Within r2SCAN+D4, Bi$_{6}$NbO$_{8}$Cl$_{7}$ in P2$_{1}$/m is found to have a formation enthalpy of -1.7 eV per atom.
Within B3LYP, ordered Cd$_{0.5}$Zn$_{0.5}$O in P3m1 is found to have a formation enthalpy of -1.4 eV per atom.
Within DFT-r2SCAN, TaPt$_{5}$ in Cmmm (spin polarization neglected) is found to have a formation enthalpy of -0.6 eV per atom.
Within DFT-r2SCAN, AlNbO$_{3}$ in P$\bar{6}$m2 is found to have a formation enthalpy of -2.9 eV per atom.
Within DFT-r2SCAN, HfCo$_{3}$B$_{2}$ in P6/mmm is found to have a formation enthalpy of -0.5 eV per atom.
Within r2SCAN+rVV10, Mg$_{2}$Sc$_{2}$Te$_{5}$ in P6$_{3}$/mmc is found to have a formation enthalpy of -1.2 eV per atom.
TiO(NO$_{3}$)$_{2}$ in Cmc2$_{1}$ was studied in r2SCAN+U+rVV10, where its formation enthalpy equals -1.1 eV per atom.
ScTi5N3 in P2/m was studied in DFT-r2SCAN, where its formation enthalpy equals -1.4 eV per atom.
V5O12 in P-1 was studied in r2SCAN+U, where its formation enthalpy equals -2.3 eV per atom.
K$_{3}$AgSn$_{3}$Se$_{8}$ in P4/nbm was studied in r2SCAN+rVV10, where its formation enthalpy equals -0.8 eV per atom.
Mn$_{11}$ScGe$_{11}$O$_{33}$(BO$_{3}$) in P1 was studied in DFT-HSE06, where its formation enthalpy equals -1.9 eV per atom.
Cr$_{16}$H in P$\bar{4}$m2 (spin polarization neglected) was studied in DFT-r2SCAN, where its formation enthalpy equals 0.3 eV per atom.
Within DFT-PBEsol, VBO$_{4}$ in I$\bar{4}$ is found to have a formation enthalpy of -2.4 eV per atom.
BaGaAlSe4 in I222 was studied in HSEsol, where its formation enthalpy equals -1.4 eV per atom.
HgIn$_{2}$S$_{4}$ thiospinel was studied in r2SCAN+rVV10, where its formation enthalpy equals -0.7 eV per atom.
Within DFT-r2SCAN, CuGe$_{2}$As$_{3}$ in Cc is found to have a formation enthalpy of -0.1 eV per atom.